Calculated properties

According to r2SCAN shifted to the HSE06 gap, SrP₈N₁₄ (Cmcm) has a refractive index at long wavelengths of 1.95, an electronic permittivity of 3.80, a refractive index at 589 nm of 1.98, a birefringence at long wavelengths of 0.027, a birefringence at 589 nm of 0.029 and a Abbe number of 48.
According to r2SCAN+rVV10 shifted to the HSE06 gap, Cs₃NdPm₂Te₆ (C2/m) has a refractive index at long wavelengths of 2.48, an electronic permittivity of 6.15, a refractive index at 589 nm of 2.81, a birefringence at long wavelengths of 0.131, a birefringence at 589 nm of 0.258 and an onset of direct absorption at 1 per μm of 2.61 eV.
At the r2SCAN+rVV10 shifted to the HSE06 gap level, TlPuSiS₄ (P1̄) shows a refractive index at long wavelengths of 2.29, an electronic permittivity of 5.23, a refractive index at 589 nm of 2.37, a birefringence at long wavelengths of 0.063, a birefringence at 589 nm of 0.076 and a Abbe number of 16.
At the r2SCAN+U shifted to the HSE06 gap level, Mn₄O₇ (P1̄) shows a refractive index at long wavelengths of 3.18, an electronic permittivity of 10.1, a refractive index at 589 nm of 3.24, a birefringence at long wavelengths of 0.386, a birefringence at 589 nm of 0.520 and an onset of direct absorption at 1 per μm of 1.20 eV.